Calculated properties

| compound | space group | system | method | remark | result |
|---|---|---|---|---|---|
| β-HgS | F-43m | Au atom occupying a Hg lattice site, 1 in 27 | r2SCAN+D3(BJ) | - | ΔE_sub 1.3 eV |
| Mn3Sb | - | (111) film, about 9 Å thick, with Fe for the outermost Mn | GGA-PBEsol | - | calculated energy band gap 0.0 eV |
| Pd5BiAs | P4/mmm | neutral Bi-on-As antisite, 28-atom cell | r²SCAN | - | average outward displacement of the defect's nearest neighbors 0.145 Å; largest atomic shift in the host crystal 0.148 Å |
| ScZrIn(10-10) slab | P63/mmc | 4.3 Å film | r²SCAN | - | average nearest-neighbour interatomic distance 2.969 Å; film thickness (nucleus to nucleus) 3.279 Å; shortest interatomic distance 2.914 Å |
| BaIrAlO6(11-20) slab | P312 | 10.1 Å film | MACE-MPA-0+D3(BJ) (machine-learned potential) | - | E_surf 0.9 J m⁻² |
| MgHfCuZn | F-43m | neutral Hf-on-Cu antisite, 32-atom cell, from the pure elements | DFT-LDA | doubtful: it includes the strain energy of another functional's geometry | E_f 1.5 eV |
| Zn3S2Se(10-10) slab | P31m | 17.3 Å film | GGA-PBEsol | - | EA 3.8 eV |
| PtB | R-3m | Ni substituting for Pt, 1 in 14 | r²SCAN | - | ΔE_sub 0.3 eV |
| Al4PAsSb2 | R3m | - | WC | - | calculated largest energy gap near the Fermi level 0.511 eV; calculated HOMO-LUMO gap 0.511 eV |
| Rh2CuAl | Fm-3m | Pt substituting for Cu, 1 in 8 | HSE | - | ΔE_sub 0.6 eV |
| WIrCo2 | Cmcm | - | r2SCAN+rVV10 | doubtful: it includes the strain energy of another functional's geometry | enthalpy of formation -0.1 eV atom⁻¹ |
| Cs2SrZn2S4(010) slab | C2/m | 4.1 Å film | r²SCAN | - | EA 1.6 eV |
| La2Cu2Ga | P4/mbm | - | SevenNet-l3i5 (machine-learned potential) | - | enthalpy of formation -0.3 eV atom⁻¹ |
| dolomite-type SrMgC2O6 | - | Ga atom occupying a C lattice site, 1 in 8 | r2SCAN+rVV10 | - | M_tot per cell 1 μ_B; largest atomic spin magnetic moment 0.171 μ_B |
| NaH3O2 | Pbca | neutral H monovacancy (site 3 of 3), 48-atom cell | DFT-LDA | doubtful: differences from other cells or methods may come from unequal k-meshes, smearings or other settings | largest atomic spin magnetic moment 0.435 μ_B |
| NiAu2CuSn2 | Immm | - | r2SCAN+rVV10 | - | average DOS within approximately ±0.2 eV of the Fermi level 0.409 states/eV per atom |